Calculated properties

Fr2GeP2 in Ibam, neutral Ge interstitial (Ge_i), 30-atom cell, from the pure elements / r2SCAN+D3(BJ)-ATM / formation enthalpy: 2.01 eV
GaScN2 in C2/m, neutral N vacancy (V_N) (next to 2 Ga and 4 Sc), 32-atom cell, from the pure elements / PET-OMat-S (machine-learned potential) / formation enthalpy: 2.93 eV
Cr2Ir in Fd-3m, neutral Cr vacancy, 24-atom cell, Ir-rich / DFT-HSE06 (remark: doubtful: it includes the strain energy of another functional's geometry) / formation enthalpy: 1.61 eV
ZrHf2N2 in R3m, neutral Hf vacancy (V_Hf) (site 2 of 2), 35-atom cell, from the pure elements / OFR2 (remark: doubtful: it includes the strain energy of another functional's geometry) / formation enthalpy: 3.30 eV
Ni4TiHf2Si4 in Immm, neutral Hf vacancy (V_Hf), 33-atom cell, from the pure elements / DFT (LDA) (remark: doubtful: it includes the strain energy of another functional's geometry) / formation enthalpy: 4.58 eV
LuNi4Cd in F-43m, neutral He interstitial, 24-atom cell, from the pure elements / SevenNet-l3i5 (machine-learned potential) / formation enthalpy: 2.27 eV
Ga2Zn2Pt2Sc in R-3m, neutral antisite Sc on the Ga sublattice (Sc_Ga), 28-atom cell, from the pure elements / MACE-MPA-0 (machine-learned potential) / formation enthalpy: -0.96 eV
Sn3Ge3Se2Te4 in P1, neutral Te vacancy (site 3 of 4), 24-atom cell, from the pure elements / DFT-HSE06 (remark: doubtful: it includes the strain energy of another functional's geometry) / formation enthalpy: 2.07 eV
vanadium trichloride in P-31m, neutral Cu interstitial defect (Cu_i), 24-atom cell, V-rich / PET-OMat-S+D3(BJ) (machine-learned potential) / formation enthalpy: 0.42 eV
Ta2Mo3 in R-3m, neutral Mo vacancy (next to 4 Mo and 4 Ta), 35-atom cell, Ta-rich / PET-MAD-S 1.6 (machine-learned potential) / formation enthalpy: 3.35 eV
TiVO3 in R32, neutral V vacancy, 40-atom cell, from the pure elements / r2SCAN+D3(BJ) / formation enthalpy: 2.63 eV
YAgHfS4 in Imma, neutral Y vacancy, 28-atom cell, from the pure elements / SevenNet-l3i5 (machine-learned potential) / formation enthalpy: 7.64 eV
Mg2NaCsSb2 in P4mm, neutral Sb vacancy (V_Sb) (site 2 of 2), 24-atom cell, from the pure elements / PET-MAD-S 1.6 (machine-learned potential) / formation enthalpy: 3.31 eV
CuMg2Ca2P3 in P6_3/mmc, neutral antisite Mg on the Cu sublattice (Mg_Cu), 48-atom cell, from the pure elements / DFT-r2SCAN / formation enthalpy: 0.99 eV
YNbSn in P4/nmm, neutral Sn vacancy, 24-atom cell, from the pure elements / r2SCAN+D3(BJ)-ATM / formation enthalpy: 3.99 eV
GeSi2 in Pmna, neutral Ge interstitial (Ge_i), 24-atom cell, Si-rich / DFT-PBEsol / formation enthalpy: 2.96 eV